Simulation summary

PBEsol run on Lu3La3Ga2O10 (Fmm2), fixed Eu3La3Ga2O10 cell finished: mean distance to the nearest neighbour = 2.131 Å, mean distance from the Lu site to its 8 nearest neighbours = 2.404 Å